Compound	Symmetry	Theory	Compression modulus [GPa]
Ni2VTe2Se	P2_1/m	r2SCAN+rVV10	32
Zr3RhS	Cmcm	r2SCAN	138
NbMo2Se2S4	R3m	r2SCAN+rVV10	54
Y5MgRh4	P4/mmm	r2SCAN	82
Mg3ZnGa2	Cmmm	r2SCAN	56
NiTiSnS3	P2_1/m	r2SCAN	34
MoNiAs2	P6_3/mmc	r2SCAN	169
MnCoAl5	P4/mmm	r2SCAN	109
YMg2Rh4Sn	R-3m	r2SCAN	139
Sc4Ge2Sb	I-42d	r2SCAN	82
CaZn3Ga	I4mm	r2SCAN	65
spinel Er2CdS4	-	r2SCAN	71